Calculations on KSeS7 (Cm) with HSE12 yield a density of states N(E) averaged over approximately EF ± 0.2 eV of 0.257 states/eV per atom.
Calculations on BaCd3Te4 (Cmmm, No. 65) with MS0 yield a density of states N(E) averaged over approximately EF ± 0.2 eV of 0.436 states/eV per atom.
With DFT (PBEsol), we obtain for Mo2TaVC4 (R-3m, No. 166) (on the lattice of Ti2TaVC4) a density of states N(E) averaged over approximately EF ± 0.2 eV of 0.511 states/eV per atom.
With rev-vdW-DF2, we obtain for SnSeTe (C2/m, No. 12) (on the lattice of PtSeTe) a density of states N(E) averaged over approximately EF ± 0.2 eV of 0.326 states/eV per atom.
With r2SCAN+SOC, we obtain for TiTaGe2 (Pmmm) a density of states N(E) averaged over approximately EF ± 0.2 eV of 0.498 states/eV per atom and an average Fermi velocity of 5.385 10⁵ m/s.
Calculations on ZrCuSn (P-6m2, No. 187) with optPBE-vdW yield a density of states N(E) averaged over approximately EF ± 0.2 eV of 0.440 states/eV per atom and a relative energy E_rel (reference: P63mc structure) of 42.56 meV atom⁻¹.
Calculations on TiNb2AlC3 (R3m) with rev-vdW-DF2 yield a density of states N(E) averaged over approximately EF ± 0.2 eV of 0.631 states/eV per atom.
With DFT (PBEsol), we obtain for ScAu2NiB (P4/mmm, No. 123) a density of states N(E) averaged over approximately EF ± 0.2 eV of 0.576 states/eV per atom, an elastic stiffness c11 of 293.2 GPa, an elastic stiffness c12 of 99.79 GPa, an elastic stiffness c13 of 93.87 GPa, an elastic stiffness c33 of 255.4 GPa and an elastic stiffness c44 of 17.80 GPa.
With DFT (PBEsol), we obtain for Ti3RuAg4 (P4/mmm, No. 123) (on the lattice of Ti3RuPd4) a density of states N(E) averaged over approximately EF ± 0.2 eV of 0.715 states/eV per atom, a spin polarization near EF of -0.13 % and a maximum site-projected spin moment of 0.427 Bohr magnetons.
Calculations on CdMg2Cu2 (I4/mmm) with optB88-vdW (remark: doubtful) yield a density of states N(E) averaged over approximately EF ± 0.2 eV of 0.330 states/eV per atom.
Calculations on V5In (Cmmm, No. 65) (on the lattice of V5Al) with DFT (PBEsol) yield a density of states N(E) averaged over approximately EF ± 0.2 eV of 0.804 states/eV per atom, a free-carrier plasma energy averaged over all directions of 3.589 eV and a direction-averaged resistivity scaling figure of merit (ρ0λ) of 11.90 10⁻¹⁶ Ω m².
With hybrid DFT (HSE06), we obtain for MgHfAs2 (R-3m, No. 166) a density of states N(E) averaged over approximately EF ± 0.2 eV of 0.115 states/eV per atom.
Calculations on CoGeSi (F-43m, No. 216) with LDA (VWN) yield a density of states N(E) averaged over approximately EF ± 0.2 eV of 0.439 states/eV per atom and an average Fermi velocity of 6.403 10⁵ m/s.
With HSE12s, we obtain for Zr5AlC2 (P-6m2, No. 187) a density of states N(E) averaged over approximately EF ± 0.2 eV of 0.323 states/eV per atom.
Calculations on NbMoS2Se2 (P-6m2, No. 187) with rSCAN yield a density of states N(E) averaged over approximately EF ± 0.2 eV of 0.543 states/eV per atom.
With hybrid DFT (HSE06), we obtain for V2Sn (I4/mmm, No. 139) (at 9 GPa) a density of states N(E) averaged over approximately EF ± 0.2 eV of 0.449 states/eV per atom and an average Fermi velocity of 4.464 10⁵ m/s.
Calculations on ScSe (P-6m2, No. 187) with DFT (PBEsol) yield a density of states N(E) averaged over approximately EF ± 0.2 eV of 1.361 states/eV per atom, an average Fermi velocity of 2.312 10⁵ m/s, a free-carrier plasma energy averaged over all directions of 3.782 eV, an intraband plasma frequency ωp (E ∥ ab) of 3.946 eV, an ωp ∥ c of 3.429 eV and a direction-averaged resistivity scaling figure of merit (ρ0λ) of 10.24 10⁻¹⁶ Ω m².
Calculations on Y3PSe2 (P-3m1) with PBEsol+SOC yield a density of states N(E) averaged over approximately EF ± 0.2 eV of 0.422 states/eV per atom.
Calculations on NbMoCN (R3m, No. 160) (at 10 GPa) with rMS-RPBEl yield a density of states N(E) averaged over approximately EF ± 0.2 eV of 0.364 states/eV per atom and an average Fermi velocity of 5.564 10⁵ m/s.
Calculations on Au2CuAl (Cmmm, No. 65) with r2SCAN+SOC yield a density of states N(E) averaged over approximately EF ± 0.2 eV of 0.263 states/eV per atom and an average Fermi velocity of 11.20 10⁵ m/s.
With DFT (PBEsol), we obtain for La3Zn2 (Immm, No. 71) a density of states N(E) averaged over approximately EF ± 0.2 eV of 1.202 states/eV per atom, a free-carrier plasma energy averaged over all directions of 3.035 eV and a direction-averaged resistivity scaling figure of merit (ρ0λ) of 16.20 10⁻¹⁶ Ω m².
Calculations on Hf2PtPd (Cmmm, No. 65) (on the lattice of Ti2PtPd) with vdW-DF-cx yield a density of states N(E) averaged over approximately EF ± 0.2 eV of 0.697 states/eV per atom and an average Fermi velocity of 6.016 10⁵ m/s.
With AM05, we obtain for YTiAu2Ge2 (P3m1, No. 156) (on the lattice of YScAu2Ge2) a density of states N(E) averaged over approximately EF ± 0.2 eV of 0.677 states/eV per atom and a maximum site-projected spin moment of 0.000 Bohr magnetons.
Calculations on La2AuZnSi2 (P-6m2, No. 187) with vdW-DF-C09 yield a density of states N(E) averaged over approximately EF ± 0.2 eV of 0.898 states/eV per atom.